Simulation summary

| crystal | symmetry | theory | energy of mixing ΔE_mix (reference states: Zr2N2BrI and Zr2N2ClI, both in space group Pmm2) [meV atom⁻¹] |
|---|---|---|---|
| orthorhombic ordered ZrNBr0.25Cl0.25I0.5 | Fmm2 | HSE06+D3 | -0.285 |